When ScOCl (space group P-6m2) is calculated with HSE06, the calculated lowest direct bandgap is 4.49 eV.
When barium carbide (BaC2) (space group R-3m) is calculated with r2SCAN+rVV10, the calculated lowest direct bandgap is 3.84 eV.
When C6H4O4N4 (space group P-1) is calculated with HSE06+D3, the calculated lowest direct bandgap is 2.66 eV, the ρ is 1.86 g/cc and the decomposition energy ΔE_d (compound minus competing phases) is 88 meV atom⁻¹.
We ran r2SCAN+U on fluorite-type CoF2 and found that its calculated lowest direct bandgap is 4.82 eV.